Simulation summary

* elementary step CH3N(CH)CH2* + O* → CH3N(CH)CH* + OH* on Mo(110): optB88-vdW//rev-vdW-DF2 (remark: not checked against measurements) reaction energy E_rxn, non-interacting separate adsorbates 0.77 eV